We ran HSE06 ΔSCF on r²SCAN+rVV10 geometries on a Nb atom (bonded to 5 O, and to O of the surface) of intact adsorbed Nb(OEt)5 on hydroxylated α-Al2O3 (0001) facet with bridge-bonded OH at a surface concentration of 15.3/nm² (θ = 0.73 nm⁻²) (remark: not checked against measurements; less sure, as electrons probably drifted into a level that the hole pulls down; less sure for a transition metal in a compound) and found that its core-level Nb 3d5/2 binding-energy shift (relative to Nb bonded to 5 O in gaseous Nb(OEt)5) is -0.58 eV.